We ran r2SCAN on the $\mathrm{N_{Ge}}$-$\mathrm{In_{Ge}}$ associate in diamond-cubic germanium (at the measured lattice, charge 0, C3v symmetry, local vibrational mode: the highest of 2, 2-fold degenerate) and found that its fractional contribution of the defect's nitrogen atom to the kinetic energy of the mode is 0.92, its fraction of the mode's kinetic energy on a Ge atom 2.07 Å from the defect's N atom (largest fraction among 3 such atoms) is 0.02, its kinetic energy fraction of the mode localized on the 2nd largest contributor of the 3 Ge neighbors at 2.07 Å from the defect N is 0.02 and its fraction of the mode's kinetic energy on a Ge atom 2.07 Å from the defect's N atom (3rd largest fraction among 3 such atoms) is 0.02.

When the $\mathrm{V_{Y}}$-$\mathrm{N_{O}}$ associate in cubic yttria [Ia-3, cubic] (charge 0, C1 symmetry, local vibrational mode: the only one, mainly a stretch of O-N) is calculated with r2SCAN, the fractional contribution of the defect's nitrogen atom to the kinetic energy of the mode is 0.55, the fraction of the mode's kinetic energy on one O atom 1.26 Å from the defect N atom is 0.45 and the angular deviation from ⟨110⟩ of the motion of the nitrogen atom in the defect is 4 degrees.

We ran r2SCAN on the $\mathrm{Be_{i}}$-$\mathrm{In_{Ga}}$ associate in alpha-gallium(III) nitride (charge +2, Cs symmetry, local vibrational mode: the 2nd highest of 5) and found that its fractional contribution of the defect's beryllium atom to the kinetic energy of the mode is 0.60, its fraction of the mode's kinetic energy on one N atom 1.67 Å from the defect Be atom is 0.13, its fraction of the mode's kinetic energy on one N atom 1.68 Å from the defect Be atom is 0.12 and its angle of the mode eigenvector to the crystallographic c axis at the defect's beryllium atom is 90 degrees.

We ran r2SCAN on the $\mathrm{H_{i}}$-$\mathrm{Si_{La}}$ associate in A-lanthana (charge 0, Cs symmetry, local vibrational mode: the 2nd highest of 7) and found that its fractional contribution of the defect's hydrogen atom to the kinetic energy of the mode is 0.84, its fractional contribution of the defect's silicon atom to the kinetic energy of the mode is 0.05, its fraction of the mode's kinetic energy on one O atom 1.65 Å from the defect Si atom is 0.04 and its angle of the mode eigenvector to the crystallographic c axis at the defect's hydrogen atom is 46 degrees.

When the $\mathrm{H_{i}}$-$\mathrm{B_{C}}$ associate in 3C-silicon carbide [F-43m, cubic] (3C polytype, charge 0, C2v symmetry, local vibrational mode: the 2nd highest of 3, a bend or wag of H across its bond to B) is calculated with r2SCAN, the fractional contribution of the defect's hydrogen atom to the kinetic energy of the mode is 0.95 and the angular deviation from ⟨110⟩ of the motion of the hydrogen atom in the defect is 0 degrees.

We ran r2SCAN on the $\mathrm{O_{P}}$-$\mathrm{C_{P}}$ associate in zinc-blende indium(III) phosphide (charge 0, Cs symmetry, local vibrational mode: the highest of 6, mainly a stretch of In-C) (remark: the structure may be metastable in r2SCAN) and found that its fractional contribution of the defect's carbon atom to the kinetic energy of the mode is 0.95, its fraction of the mode's kinetic energy on one In atom 2.17 Å from the defect C atom is 0.03 and its angular deviation from ⟨100⟩ of the motion of the carbon atom in the defect is 23 degrees.